At the LAK on r²SCAN geometries level, a Zn atom (neighbours O at 1.93, 1.95 and 1.99 Å; nearest metal Zn at 2.89 Å; 1.74 Å from the defect) at an O vacancy with one H 3.2 Å away (charge 0; as H on metal; the missing O was bonded to 2 Ga and 1 Zn; the metals nearest to the vacant site are Ga at 1.6 Å, Zn at 1.7 Å, Zn at 2.6 Å, Ga at 3.1 Å and Ga at 3.2 Å) in amorphous Ga-Zn mixed oxide with a molar Ga-to-Zn ratio of 1:1 (remark: a learned potential made the glass; this form is never the stable one in HSE06) shows an atomic s spin population ρ<sub>s</sub> in the PAW sphere of 0.025 electrons, an on-site p spin magnetisation within the PAW radius of 0.040 electrons and a d-projected spin population within the atomic PAW sphere of 0.016 electrons.
At the LAK on r²SCAN geometries level, an H atom (neighbours Zn at 1.68 Å (which has 3 O), Zn at 1.77 Å (3 O), In at 2.44 Å (4 O); nearest O at 2.59 and 2.69 Å) at an O vacancy with one H 2.0 Å away (charge 0; as H on metal; the missing O was bonded to 1 In, 1 Ga and 1 Zn; the metals nearest to the vacant site are Ga at 1.7 Å, In at 2.3 Å, Zn at 2.6 Å, Zn at 2.9 Å and Ga at 3.4 Å) in amorphous In-Ga-Zn oxide (In:Ga:Zn = 2:1:1) (remark: a learned potential made the glass; this form is never the stable one in HSE06) shows an atomic s spin population ρ<sub>s</sub> in the PAW sphere of 0.022 electrons.
According to LAK on r²SCAN geometries, an In atom (neighbours O at 2.09, 2.10, 2.18, 2.21, 2.26 and 2.51 Å; nearest metal Zn at 2.96 Å; 6.87 Å from the defect) at an O vacancy holding one H (charge 0; as H on metal; the missing O was bonded to 3 In and 1 Ga; nearest metals Ga at 1.8 Å, In at 2.3 Å, In at 2.5 Å, In at 2.8 Å and In at 3.5 Å) in In-Ga-Zn oxide (amorphous, 10:1:1 metal atomic ratio) (remark: a learned potential made the glass; it may ionize in a larger cell; this form is never the stable one in HSE06) has an atomic s spin population ρ<sub>s</sub> in the PAW sphere of 0.005 electrons, an on-site p spin magnetisation within the PAW radius of 0.004 electrons and a d-projected spin population within the atomic PAW sphere of 0.001 electrons.
According to r2SCAN, a Ga atom (neighbours O at 1.84, 1.85 and 1.85 Å; H at 1.67 Å; nearest metal Zn at 2.86 Å; 1.67 Å from the defect) at an O vacancy holding one H (charge 0; as H on metal; the missing O was bonded to 2 Ga and 1 Zn; nearest metals Ga at 2.1 Å, Ga at 2.5 Å, Zn at 2.7 Å, Ga at 3.4 Å and In at 3.4 Å) in amorphous InGaZnO4 of low density (5.24 g/cm³) (remark: a learned potential made the glass; this form is never the stable one in HSE06) has an atomic s spin population ρ<sub>s</sub> in the PAW sphere of 0.016 electrons, an on-site p spin magnetisation within the PAW radius of 0.022 electrons and a d-projected spin population within the atomic PAW sphere of 0.004 electrons.